Computed values

HfTa₂TiSi₂ (Pmc2₁) was studied in HSE03, where its mean density of states in a window of roughly ±0.4 eV centred on E_F equals 0.464 states/eV per atom and its formation energy referenced to the P4/mbm phases of TaTiSi and HfTaSi equals 4.930 meV per atom.